Calculated properties

When a C atom (in C5H14OSbSeSi; bonded to 2 H, O and C) of the adsorbed product of the step O-Sb(OEt)2* + Se(SiMe3)2 → O-Sb(OEt)(Se(SiMe3))* + SiMe3(OEt) (earlier: Sb(OEt)3 binds at O-H and loses OEt as EtOH) on silanol-terminated SiO₂ (α-cristobalite, (101) face) with 4.9 single ≡Si–OH sites per nm² (coverage = 0.61/nm2) is calculated with r2SCAN ΔSCF on r2SCAN+rVV10 geometries (remark: not checked against measurements; the product may have lower forms; less sure, as electrons probably drifted into a level that the hole pulls down), the core-level C 1s binding-energy shift (relative to C bonded to 2 H, O and C in gaseous Sb(OEt)3) is 0.13 eV and the final-state (screening) part of the C 1s shift (relative to C bonded to 2 H, O and C in gaseous Sb(OEt)3) is -0.57 eV. We ran r2SCAN+rVV10 on an N atom (bonded to 5 Cu of the surface) of adsorbed atomic N on bare (100)-oriented copper surface (coverage = 0.99/nm2) and found that its shortest bond length N-Cu (to the surface) is 1.89 Å, its longest bond length N-Cu (to the surface) is 2.19 Å and its height above the adsorbate-free surface's top heavy atom is 0.4 Å. When N_O near the a-Al₂O₃/a-In₃GaZn₂O₈ interface (d_int = 6.9 Å (in a-In₃GaZn₂O₈, from interface #1)) is calculated with r2SCAN meta-GGA (remark: one site in one model; a metastable level in HSE06; the glass itself may hold the carrier; includes a wider rearrangement of the stack; its depth differs with its charge; the same calculation in HSE06 missed its lab check), the transition level above valence band of amorphous In3GaZn2O8 (+5/+4) is 0.74 eV and the transition level above valence band of amorphous In3GaZn2O8 (+4/+3) is 0.52 eV. We ran PBEsol on HSE06 geometries on a pair made of a substitutional calcium impurity at the hafnium site and the oxygen vacancy in monoclinic HfO₂ [P2₁/c] (charge +1, spin 1/2, on the O site with 3 Hf at a mean 2.08 Å, about C1 symmetry, nucleus: O with 2 Hf at 2.12 to 2.23 Å and 1 Ca at 2.26 Å, with the most spin) (remark: this charge is never the stable one) and found that its isotropic ¹⁷O hyperfine coupling a is -21.3 MHz, its axial ¹⁷O hyperfine coupling b (A∥ = a + 2b) is -82.9 MHz, its quadrupole coupling eQVzz/h of ¹⁷O is -9.11 MHz and its net spin on the atom (in its Voronoi cell) is 0.564 electrons. We ran LAK on r2SCAN geometries on a Zn atom (bonded to 4 O; to 5 O without the defect; 2.46 Å from the defect) at an O vacancy (charge +2; the missing O was bonded to 2 In and 2 Zn; nearest metals In at 2.2 Å, Zn at 2.5 Å, Zn at 2.5 Å, Zn at 2.9 Å and Zn at 3.2 Å) in non-crystalline In–Ga–Zn oxide with [In]:[Ga]:[Zn] = 5:1:6 (remark: such values missed their lab check; a learned potential made the glass; includes a lasting rearrangement of the glass) and found that its quadrupole coupling C_Q of ⁶⁷Zn is 18.9 MHz. We ran PBEsol on HSE06 geometries on a pair made of a substitutional nitrogen impurity at the oxygen site and a substitutional tantalum impurity at the hafnium site in ordered Hf₀.₅Zr₀.₅O₂ [Pc] (polar orthorhombic phase, Hf and Zr in alternate (001) planes, charge +1, spin 1/2, on the O site with 2 Hf and 1 Zr at a mean 2.11 Å, about C1 symmetry, nucleus: Zr with 6 O at 2.03 to 2.26 Å and 1 N at 2.28 Å, 2.28 Å from the atom with the most spin) (remark: hardly checked against measurements for such a metal; this charge is never the stable one; the isotropic part is numerically unsure by about 3 MHz; the isotropic part lacks core polarization) and found that its isotropic ⁹¹Zr hyperfine coupling a is 7.42 MHz. We ran HSE06 hybrid DFT on a substitutional technetium impurity at the aluminum site in AlN (charge -1, spin 5/2, about C3v symmetry, nucleus: Tc with 4 N at 2.14 to 2.15 Å, part of the defect and with the most spin) (remark: transition-metal guests' couplings missed their lab check; the orbital term is left out, and may be large) and found that its isotropic ⁹⁹Tc hyperfine coupling a is -250 MHz and its axial ⁹⁹Tc hyperfine coupling b (A∥ = a + 2b) is 0.36 MHz. When a pair made of a substitutional germanium impurity at the aluminum site and a substitutional silicon impurity at the aluminum site in corundum (Al₂O₃) (charge -1, spin 1/2, about C3 symmetry, nucleus: Si with 6 O at 1.77 to 1.87 Å, part of the defect, 3.29 Å from the atom with the most spin) is calculated with DD-PBE0 on HSE06 geometries (remark: this charge is never the stable one; the isotropic part lacks core polarization), the isotropic ²⁹Si hyperfine coupling a is 1.71 MHz and the axial ²⁹Si hyperfine coupling b (A∥ = a + 2b) is -0.49 MHz. When a bilayer of MoSiGeN4 (N-Si-N-Mo-N-Ge-N from the bottom) on MoSiGeN4 (N-Ge-N-Mo-N-Si-N from the bottom) midway between AbBcBbA BcCaCcB and AbBcBbA CaAbAaC stacking (stacking listed bottom to top, anions in uppercase) is calculated with r2SCAN+rVV10 (remark: not checked against measurements), the energy relative to AbBcBbA BcCaCcB stacking is 14.34 meV per unit cell and the interlayer spacing between the facing atomic planes is 3.060 Å. When nickel atoms randomly occupying ruthenium lattice sites in RuAl [Pm3̄m] (c = 2.8/100 per lattice site, or 6% relative to Ru sites only, static ions, directional average) is calculated with LDA + Kubo-Greenwood on PBEsol geometries, the residual resistivity is 6.4 μΩ cm and the residual resistivity per defect concentration is 2.3 μΩ cm per % of sites. When an O atom (bonded to 3 Zn; 3.55 Å from the defect) at interstitial H (charge -1; as a hydroxyl; nearest metals Zn at 2.4 Å, Zn at 2.4 Å, Zn at 2.6 Å, Zn at 2.7 Å and Zn at 3.2 Å) in amorphous ternary oxide containing gallium and zinc in a mole ratio of 1 to 1 is calculated with r2SCAN meta-GGA (remark: not checked against measurements; a learned potential made the glass; metals trap two of the electrons; includes a lasting rearrangement of the glass; without the cell's charged background, about 0.2 eV higher per unit of positive charge; with the core hole its sign may differ), the initial-state O 1s binding-energy shift (relative to its element's mean in the defect-free film) is -0.72 eV and the initial-state O 1s binding-energy shift (relative to the same atom without the defect) is 0.07 eV. We ran r2SCAN meta-GGA on an O atom (of a hydroxyl; neighbours Zn at 2.01 Å (which has 4 O), In at 2.16 Å (5 O); H at 0.966 Å; 0.97 Å from the defect) at interstitial H (charge -1; as a hydroxyl; nearest metals Zn at 2.7 Å, In at 2.7 Å, In at 3.1 Å, Zn at 3.2 Å and Ga at 3.3 Å) in non-crystalline In–Ga–Zn oxide with [In]:[Ga]:[Zn] = 1:4:1 (remark: not checked against measurements; a learned potential made the glass; metals trap two of the electrons, and in HSE06 such forms are almost never as stable as charge +1; without the cell's charged background, about 0.2 eV higher per unit of positive charge; with the core hole its sign may differ) and found that its initial-state O 1s binding-energy shift (relative to its element's mean in the defect-free film) is 0.04 eV and its initial-state O 1s binding-energy shift (relative to the same atom without the defect) is 0.74 eV. When CH adsorbed on Al-terminated NiAl(100) is calculated with rev-vdW-DF2 (remark: this method missed its lab check), the formation energy (against CH4(g) and H2(g)) is 0.64 eV. When densified a-SiO₂ with one extra Ni atom (EF = (E_VBM + E_CBM)/2) is calculated with DD-PBE0 on r2SCAN geometries (remark: not checked against measurements; the glass is a bond-switching model), the most stable charge state is 1 e. When MgZnO2 (Pmc21) with Ce on 6.25% of the Mg sites (1.3×10²¹ cm⁻³) (ordered alloy, periodic array of neutral dopants, at the undoped r2SCAN lattice, no spin-orbit coupling) is calculated with LAK on r2SCAN geometries (remark: the same calculation in HSE06 missed its lab check), the calculated change in the band gap on doping (between the host-like band edges) is 0.044 eV. We ran PBEsol with a finer k-mesh on r2SCAN+rVV10 geometries on a shorted capacitor of wurtzite Al0.86B0.14N (0001) between V-ended VN(111) electrodes (8 cation planes thick, ordered alloy with zigzag chains of the rarer cation, rock-salt VN strained to fit the film, single domain) (remark: the same calculation in r2SCAN+rVV10 missed its lab check; an interface reacted; sensitive to spin; includes any change in the interface's bonding) and found that its change in the electron barrier on polarization switching (pointing away from the electrode minus toward it) is -0.21 eV. We ran RPBE on r2SCAN geometries on vacancy-assisted indium migration in RhAl [Pm3̄m] (occupying the Rh lattice site, associated with a missing Rh atom) (remark: not checked against measurements; may not be converged with the cell's size) and found that its solute-vacancy binding energy (positive if they attract) is 0.25 eV. We ran LDA on rescaled PBEsol geometries on the step along [-12-10] on the (10-10) surface of Co [P63/mmc] (unreconstructed, terrace ending in a close pair of planes, one layer high, from the vicinal (20-21) surface with terraces 7.9 Å wide, lowest-energy edge termination in PBEsol, whose least coordinated atom is Co with 8 neighbours) (remark: such dipoles came out smaller than the few measured ones) and found that its step dipole moment per period (positive if it lowers the work function) is -0.028 D. When an N atom (bonded to 2 C and Hf, and to Ta of the surface; one of 2 alike) of intact adsorbed HfCp(NMe2)3 on bare Ta(110) (coverage 0.81 per nm²) is calculated with r2SCAN ΔSCF on r2SCAN+rVV10 geometries (remark: its lab check passed, but had no case like this; partly dissociated, with a bond stretched by over 18%), the core-level N 1s binding energy (from the Fermi level, calibrated to one measured line) is 398.71 eV. When SiMe4 adsorbed on fluorinated rutile SnO2(110), with 4.7 terminal F and 4.7 bridging F per nm² (not dissociated, surface concentration 0.78E14 cm-2) is calculated with r2SCAN+rVV10 (remark: the gap nearly closes, so it's sensitive to the cell and method; at best metastable, as a reacted form is lower in r2SCAN+rVV10), the net Bader charge on the adsorbate is 0.15 e and the vacuum level shift on adsorption is -0.63 eV. When adsorbed RuOF₄ on Ru(0001) with preadsorbed Si at 11.8 atoms/nm² (cell cross-section 1.02 nm^2) is calculated with r2SCAN+rVV10//rev-vdW-DF2 (remark: the same calculation in rev-vdW-DF2 missed its lab check on clean surfaces; the surface itself rearranges; an adsorbed state may be short-lived; it may split as it lands; the layer has a lower arrangement that the search missed), the adsorption energy (negative if bound) is -8.27 eV and the change in adsorption energy from the clean surface (positive if weaker) is -2.86 eV. We ran DFT-LDA on a SrTiO₃/SrHfO₃ superlattice (perovskite structure, (001) orientation) (2 and 2 cation planes in turn, stress-free, space group Pmc21, pseudocubic axes a ≤ b, single domain at 0 K and fixed strain) (remark: the same calculation in r2SCAN+rVV10 missed its lab check; the cell is polar, so this may be a frozen ferroelectric's response; omits the quantum motion that keeps real SrTiO3 non-polar) and found that its lowest principal static permittivity is 33.4, its middle principal static permittivity is 40.7 and its highest principal static permittivity is 45.9. We ran HSE06-D3(BJ)//r2SCAN+rVV10 on the reaction Al(CH3)3(g) → Al(CH3)2* + CH3* (dissociative adsorption) at neighbouring atoms of two dimers in one row (bare Si and bare Si) on otherwise H-covered Si(001)-2×1 (2.36 nm² cell) (remark: not checked against measurements) and found that its reaction energy (from the separated reactants to the product) is -2.90 eV. When perovskite-type BaZrO₃ in which tantalum replaces 1 of the zirconium atoms and nitrogen replaces 1 of the oxygen atoms in 8 formula units (most stable configuration found, fully relaxed, P4 symmetry, pseudocubic a ≤ b ≤ c) is calculated with DFT-LDA (remark: the same calculation in PBEsol on the r2SCAN+rVV10 structure missed its lab check), the optical permittivity along a is 5.06, the optical permittivity along b is 5.06 and the optical permittivity along c is 5.29.